GGA-PBEsol run on NaH2AlCO5 in Imma, -1% uniaxial strain along [001] (remark: doubtful) finished: hole mass (harmonic mean over directions) = 3.889 m_e
r²SCAN run on O5 Sn1 W1 in Pm, monoclinic (remark: doubtful) finished: hole mass (harmonic mean over directions) = 2.148 m_e
HSE06@PBE run on nitratine (NaNO₃) in R3̄c, rhombohedral, (0001) biaxial strain, ε∥ = +2.4%, ε⊥ = 0 finished: computed band gap = 5.2 eV
r²SCAN run on Br1 N1 Nb1 in Pmn2₁, orthorhombic, +1% uniaxial deformation along [100] finished: density of states within about 0.2 eV of the Fermi level = 0.426 states/eV per atom
GGA-PBEsol run on chalcopyrite CuGaSe₂ in I4̄2d, tetragonal, +2.4% biaxial strain parallel to (001) finished: energy relative to the unstrained cell = 6.070 meV/atom, mean in-plane stress, positive in tension = 1.849 GPa
r²SCAN run on Ag1 Lu2 Tl1 in Fm3̄m, cubic, P = 1.5 GPa (remark: doubtful: the pseudopotential, basis or grid may have caused an error; without LO-TO splitting) finished: highest zone-center phonon frequency = 103 cm-1
GFN1-xTB (tight binding) run on Mo4 S1 Se7 in Pm, monoclinic, +1.5% biaxial strain parallel to (001) (remark: doubtful: it relaxed to a cell whose proportions differ from the given one's by over 8%) finished: computed band gap = 0.8 eV
PBE+D3(BJ) run on sinoite (Si₂N₂O), under uniaxial strain of +2% in the [100] direction, other dimensions fixed finished: computed smallest direct gap = 4.696 eV